DFT results

Task: estimate the hybrid DFT (HSE06) result for Ag2SiSe3 (P21/c) (-3.6% uniaxial strain along [010]).
Answer: calculated energy band gap 1.75 eV

Q: What does hybrid DFT (HSE06) give for Ir3Mg (Imm2) (-0.75% biaxial strain in the (001) plane)?
A: The calculated energy band gap is 0.00 eV.

Task: estimate the AM05 result for YLiS2 (R3m).
Answer: calculated energy band gap 1.97 eV

Q: What does hybrid DFT (HSE06) give for GePb2Te3 (P-3m1) (at 4 GPa)?
A: The calculated energy band gap is 0.75 eV.

Q: What does r²SCAN+rVV10 give for ordered HfPtSe3.5Te0.5 (P3m1) (at 8 GPa)?
A: The calculated energy band gap is 0.00 eV.

Task: estimate the B3PW91 result for KTlBa2Br6 (R3) (on the lattice of KTlPb2Br6).
Answer: calculated energy band gap 5.56 eV

Q: What does LAK give for HfZr3Ge4 (Cm)?
A: The calculated energy band gap is 0.00 eV.

Q: What does HSE12s give for Mo2WNb (Imm2)?
A: The calculated energy band gap is 0.00 eV.

Task: estimate the hybrid DFT (HSE06) result for Ag3PdN (Pm-3m).
Answer: calculated energy band gap 0.00 eV

Q: What does LDA (VWN) give for K2Na2PbO4 (C2/m)?
A: The calculated energy band gap is 1.05 eV.

Task: estimate the HISS result for Ga2InPdLa (F222).
Answer: calculated energy band gap 0.00 eV

Task: estimate the HISS+SOC result for W2TaN3 (Cm).
Answer: calculated energy band gap 0.00 eV

Task: estimate the TASK result for SnPtO4 (Cmmm).
Answer: calculated energy band gap 0.41 eV

Q: What does TPSSh give for ZnPb2S3 (Cmcm)?
A: The calculated energy band gap is 1.24 eV.

Q: What does optB86b-vdW give for CoCu3 (R-3m)?
A: The calculated energy band gap is 0.00 eV.

Task: estimate the LAK result for ordered ZrAsTe0.5Se0.5 (Imm2).
Answer: calculated energy band gap 0.00 eV

Q: What does hybrid DFT (HSE06) give for B4P2AsSb (Amm2)?
A: The calculated energy band gap is 1.30 eV.

Q: What does DFT (PBEsol) give for cubic antiperovskite Mg3NAs?
A: The calculated energy band gap is 1.48 eV.

Task: estimate the GW (G₀W₀@r²SCAN) result for ZnBa2AsSb (P21/m).
Answer: calculated energy band gap 1.02 eV

Task: estimate the HSE03 result for InTa3C (Cmcm).
Answer: calculated energy band gap 0.00 eV

Task: estimate the DFT (LDA) result for InHf2C MAX phase (P63/mmc) (at 8 GPa).
Answer: calculated energy band gap 0.00 eV
Measurements on InHf2C (211 MAX phase, P63/mmc) at ambient pressure find a band gap of 0 eV (a metal, no gap).

Q: What does GW (G₀W₀@r²SCAN) give for Na3HF2 (Immm) (+1.6% uniaxial strain along [001], other dimensions held)?
A: The calculated energy band gap is 8.29 eV.

Task: estimate the hybrid DFT (HSE06) result for ordered Mg0.75Zn0.25O (R-3m) (-0.5% uniaxial strain along [0001]).
Answer: calculated energy band gap 5.23 eV

Q: What does hybrid DFT (HSE06) give for WMoPt4 (P4/mmm) (+2.4% uniaxial strain along [001], other dimensions held)?
A: The calculated energy band gap is 0.00 eV.